Computed values

We ran r²SCAN on tetragonal La3YIn12 (No. 123) and found that its Fermi-level DOS projected onto La 5d orbitals (per eV per La atom) is 0.63, its Fermi-level DOS projected onto La 4f orbitals (per eV per La atom) is 0.15, its Fermi-level DOS projected onto Y 4d orbitals (per eV per Y atom) is 0.70, its Fermi-level DOS projected onto In 5s orbitals (per eV per In atom) is 0.11 and its Fermi-level DOS projected onto In 5p orbitals (per eV per In atom) is 0.33.
We ran r²SCAN on LaAg4 (I4/mmm) and found that its Fermi-level DOS projected onto La 5d orbitals (per eV per La atom) is 0.91, its Fermi-level DOS projected onto La 4f orbitals (per eV per La atom) is 0.11 and its Fermi-level DOS projected onto Ag 4d orbitals (per eV per Ag atom) is 0.030.
When Al (P4132) is calculated with r²SCAN, the Fermi-level DOS projected onto Al 3p orbitals (per eV per Al atom) is 0.25.
When orthorhombic BaPdBi3 (No. 31) is calculated with r²SCAN+rVV10, the Fermi-level DOS projected onto Ba 5d orbitals (per eV per Ba atom) is 0.29, the Fermi-level DOS projected onto Pd 4d orbitals (per eV per Pd atom) is 0.27, the Fermi-level DOS projected onto Bi 6s orbitals (per eV per Bi atom) is 0.047 and the Fermi-level DOS projected onto Bi 6p orbitals (per eV per Bi atom) is 0.55.
We ran r²SCAN on Ru2TaIn (P4/mmm) and found that its Fermi-level DOS projected onto Ru 4d orbitals (per eV per Ru atom) is 0.078, its Fermi-level DOS projected onto Ta 5d orbitals (per eV per Ta atom) is 0.12, its Fermi-level DOS projected onto In 5s orbitals (per eV per In atom) is 0.018 and its Fermi-level DOS projected onto In 5p orbitals (per eV per In atom) is 0.017.
When CrRhAsO6 (P-31c) is calculated with r²SCAN+U, the Fermi-level DOS projected onto Cr 3d orbitals (per eV per Cr atom) is 0.67, the Fermi-level DOS projected onto Rh 4d orbitals (per eV per Rh atom) is 0.99, the Fermi-level DOS projected onto As 4s orbitals (per eV per As atom) is 0.010, the Fermi-level DOS projected onto As 4p orbitals (per eV per As atom) is 0.020 and the Fermi-level DOS projected onto O 2p orbitals (per eV per O atom) is 0.29.
When Ca2Ni4Ga3Si (P-4m2) is calculated with r²SCAN, the Fermi-level DOS projected onto Ca 3d orbitals (per eV per Ca atom) is 0.42, the Fermi-level DOS projected onto Ni 3d orbitals (per eV per Ni atom) is 0.50, the Fermi-level DOS projected onto Ga 4s orbitals (per eV per Ga atom) is 0.058, the Fermi-level DOS projected onto Ga 4p orbitals (per eV per Ga atom) is 0.50 and the Fermi-level DOS projected onto Si 3p orbitals (per eV per Si atom) is 0.47.
When tetragonal La2Ni4CuGa3 (No. 115) is calculated with r²SCAN, the Fermi-level DOS projected onto La 5d orbitals (per eV per La atom) is 0.70, the Fermi-level DOS projected onto La 4f orbitals (per eV per La atom) is 0.088, the Fermi-level DOS projected onto Ni 3d orbitals (per eV per Ni atom) is 0.63, the Fermi-level DOS projected onto Cu 3d orbitals (per eV per Cu atom) is 0.12, the Fermi-level DOS projected onto Ga 4s orbitals (per eV per Ga atom) is 0.055 and the Fermi-level DOS projected onto Ga 4p orbitals (per eV per Ga atom) is 0.60.